At the ωB97M-V//PBE0-D3(BJ) level, the gas-phase reaction SiCpF3 → SiF3 + Cp (remark: not checked against measurements) shows a bond dissociation enthalpy at 298 K of 348.5 kJ mol⁻¹, a reaction Gibbs energy, ΔrG, at T = 298 K and p = 1 bar of 292 kJ mol⁻¹, a reaction Gibbs energy, ΔrG, at T = 500 K and p = 1 bar of 253 kJ mol⁻¹ and a reaction Gibbs energy, ΔrG, at T = 700 K and p = 1 bar of 215 kJ mol⁻¹.